Computed values

Calculations on Li3SiO3F [Cmc21] with DFT (r2SCAN) yield an atomic volume of 10 Å³ per atom. Calculations on Li5TaO5 [C2/m] with DFT (r2SCAN) yield a largest principal effective mass of holes of 12.65 m_e, a separation ΔE between the top valence band and the next lower band at the hole band edge of 0.26 eV, a minimum CB to CB+1 separation ΔE_min around the CBM of 0.04 eV, a smallest separation ΔE_min to the next band for near-edge hole states of 0.05 eV, a magnitude of the exchange splitting of the conduction band edge of 0.00 eV and a splitting between the spin-up and spin-down valence band maxima of 0.00 eV. With hybrid DFT (HSE06), we obtain for Cd2(BF4)As [P212121] a computed band gap of 2.7 eV. With DFT (r2SCAN), we obtain for Li2CdZnF6 [R3] an E_form of -2.8 eV/atom. Calculations on LiInI [C2/m] with DFT (r2SCAN) yield an atomic volume of 30 Å³ per atom. With DFT (PBE), we obtain for Ca2BeWN4 [I-4] a density of 5.07 g/cm3, a formation energy with respect to competing phases of 20 meV atom⁻¹ and a cohesive energy per atom of 5.53 eV/atom. Calculations on MgAg4 [I4/m] with DFT (PBEsol) yield a phonon contribution to the resistivity at T = 300 K along the best-conducting axis of 2.75 uOhm cm, a ratio of the largest to the smallest principal resistivity of 1.04, a resistivity due to phonon scattering at 77 K, calculated with Ziman's formula of 0.52 uOhm cm, a temperature coefficient of resistivity (TCR) due to electron-phonon scattering at 300 K of 0.35 % per K, an electron momentum relaxation time at 300 K (Drude model) of 24.7 fs and a ħω_p (PBEsol) of 8.44 eV. With DFT (r2SCAN), we obtain for Nb3ReCo2 [Fmm2] an E_form of -0.1 eV/atom.